Calculated properties

When the reaction O-AlMe(OiPr)* + N2H4 → O-Al(OiPr)(NHNH2)* + CH4 (co-reactant's ligand exchange; following O-H* + AlMe2(OiPr) → O-AlMe(OiPr)* + CH4; the grafted Al is bonded to one O and one OH of the surface) on (101) surface of α-cristobalite SiO2 with 4.9 Q³ silanols per nm² (1.63 nm² cell) is calculated with HSE06-D3(BJ)//r²SCAN+rVV10 with a CCSD(T) cluster correction (remark: not checked against measurements; includes a rearrangement of the surface), the ΔE_ads of the pre-reaction complex (negative when bound) is -0.94 eV.
We ran rev-vdW-DF2//r²SCAN+rVV10 on the etch step (*N)SiF3 + HF(g) → *NH + SiF4(g) (HF breaking the last Si-N back bond; once the site has reacted with 2 HF) on amorphous Si3N4 with 4.3 NH2 and 4.3 NH per nm² (at the Si that starts bonded to F at 1.57, F at 1.58, F at 1.59 and N at 1.68 Å, whose 1.68 Å bond breaks, 1.16 nm² cell) (remark: not checked against measurements; one patch of a glass that a learned potential made; one site of one small amorphous model; the reference surface relaxed to a lower form; the surface is metastable, as it has a lower form) and found that its ΔE_ads prior to reaction (< 0 when bound) is -0.80 eV.
When the etch step (*Si)2(*SiCl)SiCl + Cl(g) → (*Si)(*SiCl)SiCl2 + *Si• (Cl• breaking the Si-Si back bond; biaxially strained by +2%) on Si(100)-(2×1) slab fully Cl-capped at the dimers, one Cl per dimer atom (1.23 nm² cell) is calculated with rev-vdW-DF2//r²SCAN+rVV10 (remark: not checked against measurements; without the halogen atom's spin-orbit coupling), the ΔE_ads before reaction (negative if bound) is -0.41 eV and the ΔE from the separated reactants to the product is -1.53 eV.
We ran RPBE//r²SCAN+rVV10 on the etch step (*Ge)(*GeH)2Ge• + CH3F(g) → (*Ge)(*GeH)2GeF + CH3(g) (the dangling bond taking F from CH3F) on Ge(110):H (1 H per top Ge) (1.36 nm² cell) (remark: not checked against measurements) and found that its ΔE_ads prior to reaction (< 0 when bound) is 0.08 eV, its energy of the separated products relative to the separated reactants is 0.17 eV, its ΔE (separated reactants → adsorbed products) is 0.22 eV and its desorption energy of the gas-phase product is -0.05 eV.